H-covered buckled-dimer Si0.5Ge0.5(100)-p(2×2) (8.2 H per nm², starting from the bare surface), 1.23 nm² slab cell; r2SCAN+rVV10 (remark: a rebuilt layer, which a real surface needn't reach; one random arrangement of the alloy; this method missed its lab check on level shifts); highest occupied level of the slab's upper half (relative to vacuum): -5.07 eV; lowest unoccupied level of the slab's upper half (relative to vacuum): -3.55 eV
hexagonal La2O3(0001) dosed from the pristine state to 1.7 adsorbed HCl per nm², 1.20 nm² slab cell; HSE06//r2SCAN+rVV10; highest occupied level of the slab's upper half (relative to vacuum): -6.61 eV; lowest unoccupied level of the slab's upper half (relative to vacuum): -1.57 eV
α-quartz SiO2(10-10) with 7.6 vicinal silanols per nm², after replacing 7.6 OH per nm² by F, 1.31 nm² cell; HSE06//r2SCAN+rVV10; highest occupied level of the slab's upper half (relative to vacuum): -10.51 eV; lowest unoccupied level of the slab's upper half (relative to vacuum): -1.91 eV
initially bare amorphous Al2O3, after replacing 9.9 O per nm² by S, 1.11 nm² cell; r2SCAN+rVV10 (remark: a rebuilt layer, which a real surface needn't reach; one patch of a glass that a learned potential made; the slab may be too thin); highest occupied level of the slab's upper half (relative to vacuum): -6.97 eV; lowest unoccupied level of the slab's upper half (relative to vacuum): -4.67 eV
tetragonal SrTiO3(001) (SrO termination), clean at the outset, carrying 9.9 adsorbed HCl per nm², 1.21 nm² slab cell; HSE06//r2SCAN+rVV10 (remark: a rebuilt layer, which a real surface needn't reach); highest occupied level of the slab's upper half (relative to vacuum): -8.82 eV; lowest unoccupied level of the slab's upper half (relative to vacuum): -4.92 eV
rutile SnO2(110) with 14.0 H/nm² adsorbed on the clean surface, 1.29 nm² slab cell; r2SCAN+rVV10 (remark: a rebuilt layer, which a real surface needn't reach; electrons probably enter the slab's conduction band, so it's sensitive to the cell and method; sensitive to the slab's thickness); highest occupied level of the slab's upper half (relative to vacuum): -4.59 eV; lowest unoccupied level of the slab's upper half (relative to vacuum): -3.14 eV
previously adsorbate-free (110) face of rutile-structure GeO2 loaded with 2.8 HF per square nanometer, 1.07 nm² slab cell; HSE06//r2SCAN+rVV10 (remark: sensitive to the slab's thickness); highest occupied level of the slab's upper half (relative to vacuum): -9.16 eV; lowest unoccupied level of the slab's upper half (relative to vacuum): -4.67 eV
O adsorbed on clean InP(110), coverage 16.3 nm⁻², 1.47 nm² slab cell; HSE06//r2SCAN+rVV10 (remark: a rebuilt layer, which a real surface needn't reach; r2SCAN+rVV10 missed its lab check on level shifts); highest occupied level of the slab's upper half (relative to vacuum): -7.31 eV; lowest unoccupied level of the slab's upper half (relative to vacuum): -5.14 eV
Ge(110) with a full H monolayer, one per outermost Ge, plus 4.4 adsorbed O per nm², 1.36 nm² slab cell; r2SCAN+rVV10 (remark: this method missed its lab check on level shifts); highest occupied level of the slab's upper half (relative to vacuum): -5.22 eV; lowest unoccupied level of the slab's upper half (relative to vacuum): -4.19 eV
4H-SiC(000-1) (top C atoms each bonded to one H) after replacing 6.1 H/nm² with Br, 0.98 nm² slab cell; HSE06//r2SCAN+rVV10 (remark: on the hexagonally stacked one of this polytype's two terraces; r2SCAN+rVV10 missed its lab check on level shifts); highest occupied level of the slab's upper half (relative to vacuum): -6.12 eV; lowest unoccupied level of the slab's upper half (relative to vacuum): -2.77 eV
hydroxylated monoclinic ZrO2(-111), with 4.5 bridging OH per nm², after adsorbing 3.0 HCl per nm², 1.33 nm² cell; HSE06//r2SCAN+rVV10 (remark: a rebuilt layer, which a real surface needn't reach); highest occupied level of the slab's upper half (relative to vacuum): -8.13 eV; lowest unoccupied level of the slab's upper half (relative to vacuum): -2.84 eV
initially bare diamond(100), with symmetric dimers (2×1), after adsorbing 4.0 HF per nm², 1.01 nm² slab cell; r2SCAN+rVV10 (remark: r2SCAN+rVV10's magnetism here may be an artefact; this method missed its lab check on level shifts); highest occupied level of the slab's upper half (relative to vacuum): -6.35 eV; lowest unoccupied level of the slab's upper half (relative to vacuum): -3.83 eV
a rearranged form of bare β-Si3N4(0001), after adsorbing 1.3 HF per nm², 1.50 nm² cell; r2SCAN+rVV10; highest occupied level of the slab's upper half (relative to vacuum): -6.05 eV; lowest unoccupied level of the slab's upper half (relative to vacuum): -2.79 eV
clean anatase TiO2(001) with 0.8 O/nm² exchanged for S, 1.28 nm² slab cell; HSE06//r2SCAN+rVV10 (remark: the starting surface has a lower form); highest occupied level of the slab's upper half (relative to vacuum): -6.38 eV; lowest unoccupied level of the slab's upper half (relative to vacuum): -4.37 eV
(111) surface of cubic bixbyite In2O3, initially clean, following adsorption of 6.8 HCl nm⁻², 1.78 nm² slab cell; HSE06//r2SCAN+rVV10 (remark: a rebuilt layer, which a real surface needn't reach); highest occupied level of the slab's upper half (relative to vacuum): -8.78 eV; lowest unoccupied level of the slab's upper half (relative to vacuum): -4.97 eV
initially clean monoclinic WO3(001) with 1.8 O per nm² each replaced by 2 Cl, 1.08 nm² slab cell; r2SCAN+rVV10; highest occupied level of the slab's upper half (relative to vacuum): -8.20 eV; lowest unoccupied level of the slab's upper half (relative to vacuum): -6.65 eV
Si(100)-(2×1), with one Br on each dimer atom, after replacing 6.8 Br per nm² by F, 1.18 nm² cell; r2SCAN+rVV10 (remark: this method missed its lab check on level shifts); highest occupied level of the slab's upper half (relative to vacuum): -6.71 eV; lowest unoccupied level of the slab's upper half (relative to vacuum): -5.48 eV
GaN(10-10) from a bare start, with 1.0 N per nm² substituted, each by 3 F, 0.99 nm² slab cell; HSE06//r2SCAN+rVV10; highest occupied level of the slab's upper half (relative to vacuum): -7.69 eV; lowest unoccupied level of the slab's upper half (relative to vacuum): -4.72 eV
initially bare GaAs(110), after adsorbing 8.9 HBr per nm², 1.35 nm² cell; r2SCAN+rVV10 (remark: a rebuilt layer, which a real surface needn't reach; this method missed its lab check on level shifts); highest occupied level of the slab's upper half (relative to vacuum): -5.44 eV; lowest unoccupied level of the slab's upper half (relative to vacuum): -3.90 eV